First-principles data

At the r2SCAN+rVV10 level, the reaction Si-O + HBr → Si-Br + H-O of one molecule with one Si-O bond in amorphous SiO2 with one OH group to six Si (modelled as Si36O75H6) (at one 1.61 Å bond picked for a low product, with the attacked Si bonded to 4 O, and the leaving O to 2 Si at an angle of 141° to the bond) (remark: the glass is a bond-switching model) shows a ΔE_ZPE (free gas + empty glass → pre-reactive complex) of 0.05 eV and a ZPE(products) − ZPE(free reactant molecule) − ZPE(empty glass) of 0.14 eV.
At the harmonic transition-state theory on r2SCAN+rVV10//rev-vdW-DF2 level, the reaction AlH(Cp)* → AlH* + (Cp)* on Al/Ru-terminated RuAl(110) (remark: the same calculation in rev-vdW-DF2 missed its lab check on barriers; the slab's lower magnetic state isn't used) shows a log10(k_rev/s⁻¹) at 300 °C, per site at unit coverages of 7.8.